Compound	Symmetry	Case	Method	Remark	Result
F adsorbed on clean Au(111), coverage 27.5 nm⁻²	-	0.87 nm² supercell	r²SCAN+rVV10	a rebuilt layer, which a real surface needn't reach	mean Bader charge before the modification, lifted surface Au bonded to 4 F of the added atoms -0.03 e; post-modification mean Bader charge, lifted surface Au bonded to 4 added F 1.54 e
amorphous HfO2 surface with OH at an areal density of 6.7 nm⁻²	-	surface O atom (bonded to H, and to Si of the adsorbate; accepting an H bond from O, donating an H bond to O; 0.8 Å below the adsorbate-free surface's top heavy atom) beside reacted SiH2 (turned into H3OSi (with OH from the slab, on O)), adsorbate coverage of 0.84 per nm²	r²SCAN on r²SCAN+rVV10 geometries	one small patch, and a learned potential made the glass; other products may be lower	ground-state q_Bader(O) -1.51 e; Bader charge of O with the core hole (hole charge included) -0.87 e
Ru at the symmetric Σ11 (332)[1-10] tilt GB in face-centered cubic Cu	-	occupying Cu lattice sites, 3.34 solutes per nm²	r2SCAN	-	minimum Ru-Ru distance 2.53 Å; nearest-neighbor Ru-Cu distance (shortest) 2.58 Å; Ru solute Bader net charge -0.13 e; additional expansion perpendicular to the boundary plane vs. the clean boundary 0.03 Å
the aqueous cleavage of the Si-O bond of SiF3-OSn(OH)3 (a cluster model of a silicate of Sn) by water	-	3 further explicit waters, in pure water, associative path	PBE0-D3(BJ)/SMD//B3LYP-D4	this method missed its lab check; includes the metal's uptake of water; the metal may hold too few waters; forms with a further bridge, which can be much lower, were left out	relative Gibbs energy of the post-reaction complex (25 °C, separated reactants as zero) -23.9 kJ/mol
CH3OH* → CH3O* + H* on Rh(211) precovered with 5.6 Cl/nm²	-	supercell area of 1.07 nm²	harmonic transition-state theory on RPBE//rev-vdW-DF2	any barrier to entering the layer is left out	base-10 logarithm of the reaction probability per incident gas molecule at 300 °C, if not blocked by the layer -12.5
a-GaZnO (Ga:Zn = 1:1)	-	Zn atom (bonded to 4 O at 1.91 to 2.00 Å), quenched sample no. 3, free of defects	HSE06 on r²SCAN geometries	such values missed their lab check; a learned potential made the glass	zinc-67 quadrupolar coupling C_Q -12.9 MHz
rutile TiO2 with 1 Be for Ti and 1 W for Ti in 16 formula units	-	lowest arrangement found, stress-free, space group P1, the ideal rutile cell's axes a ≤ b	LDA	not checked against measurements; the rutile cell is partly reconstructed; the rutile cell can't hold a distortion that may lower it	lattice parameter a 4.548 Å; unit cell parameter b 4.603 Å; c-axis length 2.914 Å; cell volume divided by the number of formula units 30.49 Å³; maximum absolute deviation of the lattice angles α, β, γ from 90° 0.2 deg
interstitial H near the interface of amorphous HfO2 on monolayer WS2	-	0.4 Å into the monolayer WS2 from interface 1, bonded to 1 O at charge +1, bonded to 1 Hf at charge -1, Fermi level at the VBM of monolayer WS2, against H2 molecules	HISS	one site in one model; its depth differs with its charge; not checked against measurements	E_form(q = -1) 2.61 eV
the first transition state in the aqueous cleavage of the Si-O bond of Si(CH2OH)(OH)2-OSiH3 (a cluster model of a low-k film or a silane's monolayer) by acid hydrolysis with H3O⁺	-	3 further explicit waters, etchant at 1 mol/L, associative path; at this point: Si-O forms and 2 H transfers	ωB97M-V/SMD//B3LYP-D4	-	Wiberg bond order between the central Si and the leaving O 0.45; IAO atomic charge at the Si centre 1.78 e; q_IAO(leaving O) -0.89 e; Wiberg bond order of the Si–O bond being formed 0.39
Pt (platinum)	Fm-3m, no. 225	interstitial N at the 1/2⟨110⟩ 60° dislocation, b = 1/2⟨110⟩, line direction ⟨110⟩, slip plane (111), defect spacing of 8.3 Å along the line	r²SCAN on PBEsol geometries	this method missed its lab check in other metals	binding energy to the dislocation (positive = attractive) 0.78 eV
monoclinic ZrO2(-111) hydroxylated to 4.5 bridged OH groups/nm²	-	Si atom (bonded to 3 Cl and Si) of intact adsorbed Si2Cl6, adsorbate coverage of 0.75 per nm²	HSE06 ΔSCF on r²SCAN+rVV10 geometries	not checked against measurements; partly dissociated, with a bond stretched by over 18%; a bond of the surface opens	Si 2p3/2 core-electron binding energy shift (ΔCEBE) relative to Si bound to 3 Cl and Si in an isolated Si2Cl6 molecule -2.49 eV
Ga2O3 in the amorphous phase	-	O atom (bonded to 3 Ga; 3.73 Å from the defect) at interstitial H (charge +1; as a hydroxyl; nearest metals Ga at 2.3 Å, Ga at 2.4 Å, Ga at 2.4 Å, Ga at 2.5 Å and Ga at 2.9 Å)	r2SCAN	such values missed their lab check; a learned potential made the glass	¹⁷O NMR quadrupolar coupling parameter C_Q 5.11 MHz; EFG asymmetry parameter η 0.52
AlFI* on Al-terminated NiAl(100)	-	-	optB88-vdW//rev-vdW-DF2	the same calculation in rev-vdW-DF2 missed its lab check; some starts fell apart, so it may be short-lived	E_f (vs. Al(s), HF(g), HI(g), H2(g)) -4.23 eV
4H-carborundum	-	chlorine–carbon complex (Cl_C–C_i), at the h site of C, total magnetic moment 1 μ_B for q = 0 and 0 μ_B for q = -1	HSE06 + one-dimensional multiphonon theory	it has rearranged away from the named sites; such values missed their lab check badly, and real capture can be far faster	direct MPE electron capture cross section at 300 K (initial charge 0) 1.5e-14 cm²; direct MPE electron capture cross section at 150 K (initial charge 0) 2.3e-14 cm²; direct MPE electron capture cross section at 450 K (initial charge 0) 1.1e-14 cm²; nonradiative electron capture coefficient at 300 K, direct multiphonon emission, for a center initially in charge state 0 3e-07 cm³/s; Eσ for electron capture near 300 K, initial charge state q = 0 -0.02 eV
2H-MoTe2 (P63/mmc) with Se on 2.08% of the Te sites (5.4×10²⁰ cm⁻³)	-	bulk layered crystal, periodic array of neutral dopants, at the undoped r2SCAN+rVV10 lattice, no spin-orbit coupling	TASK on r²SCAN+rVV10 geometries	not checked against measurements	number of free carriers per dopant atom in the host bands 0.00
Cu diffusion along the (20-21)[1-210] symmetric tilt grain boundary in hcp Ru	-	-	RPBE	the same calculation in r2SCAN missed its lab check	migration energy of the Cu–vacancy pair on Ru sites along [1-210] 1.21 eV; migration energy of the Cu–vacancy pair on Ru sites along [10-1-4] 2.46 eV
reactant complex of the gas-phase abstraction Cu(dmap)2 + OH → Cu(CH3N(CH3)CHCH(CH3)O)(dmap) + H2O	-	singlet; dmap: 1-dimethylamino-2-propoxide	PW6B95-D3(BJ)//ωB97X-D3(BJ)	not checked against measurements	H_rel (298 K, separated reactants as zero) -78.7 kJ/mol
hydroxylated α-Al2O3(0001) surface with 15.3 bridging OH groups per nm²	-	surface O atom (bonded to 2 Al, and to N of the adsorbate; accepting an H bond from O; level with the adsorbate-free surface's top heavy atom) beside reacted atomic N (turned into NH (with H from the slab, on O)), adsorbate coverage of 0.73 per nm²	r²SCAN ΔSCF on r²SCAN+rVV10 geometries	its lab check passed, but had no case like this; other products may be lower	binding energy Eb of the oxygen 1s level with respect to the vacuum level of the surface without adsorbates (calibrated to one measured line) 536.60 eV; O 1s core-level shift with respect to the substrate line 2.36 eV; O 1s initial-state shift vs. the substrate line 1.94 eV; O 1s final-state shift vs. the substrate line 0.42 eV
one adsorbed Al atom at a B-type step (triangular microfacet) of Al(111) with an alternating Al–W step edge	-	-	PBEsol	the added element's arrangement is assumed	energy change on moving from the terrace to the foot of the step -1.322 eV
HfZrO4	Pc	C on O's site, on the O site with 2 Hf + 2 Zr neighbours at a mean 2.19 Å, net spin 0 μB at charge +4 and 1 μB at charge +3, in a metastable form at charge +4	HSE06	it has rearranged away from the named sites; the host also self-traps holes; such values missed their lab check	photoluminescence linewidth at 0 K for recombination of a valence-band hole with the defect in charge state +3 0.57 eV
otherwise clean Ge(001)-2×1 at ε∥ = −3.0%	-	reaction SiH2Cl* → SiHCl* + H* (decomposition of an adsorbed fragment; the group's H moves to a surface Ge atom that is two bonds from its site, and its Si atom bonds to a surface Ge atom that is two bonds from its site) at the two atoms of one dimer (Ge-SiH2Cl and Ge-Cl), 2.41 nm² supercell	r²SCAN+rVV10	a state with two lone dangling bonds may have a lower, spin-polarized form	difference in zero-point energy between products and reactants (products minus reactants) -0.01 eV
Al(CH3)2Cl/Al-terminated Al3Ta(110) with an I precoverage of 5.7 nm⁻²	-	supercell area of 1.4 nm²	RPBE//rev-vdW-DF2	the same calculation in rev-vdW-DF2 missed its lab check on clean surfaces	binding energy to the surface (negative if bound) -0.01 eV
Ti2CN	I4_1/amd, no. 141	F trapped at a vacancy of N, F in 6-fold Ti coordination	r2SCAN	-	F LVM energy (lowest of 3 modes, fixed host) 33 meV; F LVM energy (middle of 3 modes, fixed host) 33 meV; highest of the three localised-mode energies of fluorine (frozen host) 35 meV
amorphous mixed oxide of indium, gallium and zinc in the atomic proportions 1:1:4	-	Zn atom (bonded to 4 O; 3.76 Å from the defect) at interstitial H (charge -1; as a hydroxyl; nearest metals Zn at 2.3 Å, Zn at 2.5 Å, Zn at 2.5 Å, Zn at 2.6 Å and Ga at 2.9 Å)	r2SCAN	not checked against measurements; a learned potential made the glass; it may ionize in a larger cell; metals trap two of the electrons, and in HSE06 such forms are almost never as stable as charge +1; includes a lasting rearrangement of the glass; without the cell's charged background, about 0.2 eV higher per unit of positive charge; with the core hole its sign may differ	ΔEB(Zn 1s, initial state) with respect to the pristine-film Zn average -0.14 eV; Zn 1s binding energy shift in the initial-state approximation, relative to the same atom without the defect -0.12 eV
β-Si3N4(0001) surface with 6.0 OH groups and 6.0 NH groups per nm²	-	etch step (*N)2(*NH)Si(OH) + HF(g) + NH3(g) → (*N)2(*NH)SiF + H2O(g) + NH3(g) (HF replacing OH, with NH3 as the proton's relay), cell area 1.50 nm²	r²SCAN+rVV10	this method missed its lab check on barriers; a higher saddle may lie on the way; a lower path may exist; the saddle covers only a later part of the step; the saddle covers only part of the step; the surface is metastable, as it has a lower form	transition-state energy relative to the adsorbed products 1.36 eV
heavily calcium-doped InAs (F-43m, 1.1×10²¹ dopant atoms/cm³ on 6.25% of the indium sites)	-	neutral dopants in a periodic supercell, lattice constants fixed at the undoped r2SCAN+rVV10 values, without SOC	TASK on r²SCAN geometries	not checked against measurements	Fermi-surface band velocity as a fraction of the undoped band's, corrected for folding by the dopant superlattice 0.75; Bloch spectral weight of the unfolded band at the Fermi level EF 82 %; Ca character of the band at the Fermi surface 3.4 %; percentage contribution of the replaced atom to the undoped band at the Fermi level 1.6 %
amorphous mixed oxide of indium, gallium and zinc in the atomic proportions 1:3:2	-	O atom (neighbours Ga at 1.86 Å (which has 4 O), Ga at 2.04 Å (5 O), Zn at 2.14 Å (5 O), In at 2.41 Å (6 O); 2.33 Å from the defect) at an O vacancy (charge +2; the missing O was bonded to 2 Ga and 1 Zn; nearest metals Ga at 2.0 Å, Zn at 2.2 Å, Ga at 2.2 Å, Ga at 2.9 Å and Ga at 2.9 Å), broadening of 1 eV, energy axis shifted so the ZnO peak matches experiment	r²SCAN with half a core hole	not checked against measurements; a learned potential made the glass	maximum cross-section σ_max of the 1st of 2 O K-edge absorption peaks 1.30 Mb; oxygen K-edge photoabsorption cross section at peak 2 of 2 0.91 Mb
amorphous In-Ga oxide (In:Ga = 3:1)	-	O atom (bonded to 3 In and 1 Ga at 2.02 to 2.16 Å), defect-free, quenched sample 8	r2SCAN	such values missed their lab check; a learned potential made the glass	¹⁷O NMR quadrupolar coupling parameter C_Q -1.08 MHz; EFG asymmetry parameter η 0.43
Ni (nickel)	Fm-3m, no. 225	tensile axis ∥ [111], all other σij = 0	PBEsol	past the first instability in PBEsol	d(Ni–Ni) (most elongated Ni–Ni bond, tensile strain ε = 15%) 2.685 Å; d(Ni–Ni) (most elongated Ni–Ni bond, tensile strain ε = 17.5%) 2.726 Å; d(Ni–Ni) (most elongated Ni–Ni bond, tensile strain ε = 20%) 2.768 Å; d(Ni–Ni) (most elongated Ni–Ni bond, tensile strain ε = 22.5%) 2.810 Å; d(Ni–Ni) (most elongated Ni–Ni bond, tensile strain ε = 25%) 2.853 Å; d(Ni–Ni) (most elongated Ni–Ni bond, tensile strain ε = 27.5%) 2.895 Å
zinc-blende aluminium arsenide	-	beryllium–vacancy complex (Be_Al–V_As), charge +2, atom: Be with 3 As at 2.21 Å, part of the defect	HSE06 ΔSCF on r²SCAN geometries	such values missed their lab check, which had only other elements; one k-point can split like atoms by about 0.3 eV	ΔEB(Be 1s) relative to Be_Al (q = -1) 1.39 eV
a-InGaO (In:Ga = 1:2)	-	O atom (bonded to 2 In and 2 Ga at 1.85 to 2.63 Å), quenched sample no. 6, free of defects	HSE06 on r²SCAN geometries	such values missed their lab check; a learned potential made the glass	¹⁷O NMR quadrupolar coupling parameter C_Q 4.03 MHz
amorphous mixed oxide of indium, gallium and zinc in the atomic proportions 2:1:1	-	O atom (bonded to 3 In and 1 Ga; 3.77 Å from the defect) at an O vacancy holding two H (charge 0; as two H on metals; the missing O was bonded to 1 In, 2 Ga and 1 Zn; nearest metals Ga at 1.7 Å, Zn at 1.8 Å, In at 2.2 Å, Ga at 3.1 Å and In at 3.7 Å)	r2SCAN	not checked against measurements; a learned potential made the glass; with the core hole its sign may differ	ΔEB(O 1s, initial state) with respect to the pristine-film O average 0.27 eV; O 1s binding energy shift in the initial-state approximation, relative to the same atom without the defect 0.08 eV